Within r2SCAN shifted to the HSE06 gap, Na3AlAs2 (Ibam) is found to have a long-wavelength limit of the optical refractive index n_∞ of 2.63, an ε_∞ of 6.93, a refractive index n (λ = 589 nm) of 3.14, a long-wavelength Δn of 0.133, a Δn at 589 nm of 0.059 and a threshold energy for direct absorption of 1 per micrometer of 1.92 eV.

NiSnTaO₆ (P4₂nm, tetragonal) was studied in r2SCAN+U, where its E_VBM − E_VBM(opposite spin) equals 0.27 eV and its opposite-spin CBM relative to the overall CBM equals 2.16 eV.

Within r2SCAN, LaPdAl4 (Pmma) is found to have a real permittivity ε′ at 633 nm of 2.4 and an imaginary part of the dielectric function at 633 nm of 29.

Within r2SCAN, Ti3IrPtIn3 (P-6) is found to have an absolute value of the nuclear quadrupole coupling constant of indium of 160 MHz and an In NQR frequency ν_NQR (highest line) of 26.6 MHz.

Within r2SCAN, YRhCu₂ (I4/mmm, tetragonal) is found to have a free-carrier plasma frequency of 4.10 eV, a Fermi velocity v_F (rms) of 6.40 ×10⁵ m/s, a ρ_0λ product of 19.7 ×10⁻¹⁶ Ω m², a ħω_p,min of 4.03 eV, a maximum Drude plasma frequency of 4.23 eV and a product of bulk resistivity and mean free path (ρ_0λ) along the optimal axis of 18.1 ×10⁻¹⁶ Ω m².

Within r2SCAN, Ba3P3N7 (P2/c) is found to have a volume per atom of 15 Å3/atom.

Within r2SCAN, Ba₂CaB₂S₆ (C2/m, monoclinic) is found to have a 11 component of the elastic stiffness tensor in Voigt notation of 99.3 GPa, a 12 component of the elastic stiffness tensor in Voigt notation of 18.7 GPa, a 13 component of the elastic stiffness tensor in Voigt notation of 25.6 GPa, a 22 component of the elastic stiffness tensor in Voigt notation of 106 GPa, a 23 component of the elastic stiffness tensor in Voigt notation of 27.8 GPa and a 33 component of the elastic stiffness tensor in Voigt notation of 49.9 GPa.

Within r2SCAN+rVV10, C₁₂H₂₄Cl₄CuN₆O₈S₂ (P-1, triclinic) is found to have an E_VBM − E_VBM(opposite spin) of 0.00 eV and an opposite-spin CBM relative to the overall CBM of 1.68 eV.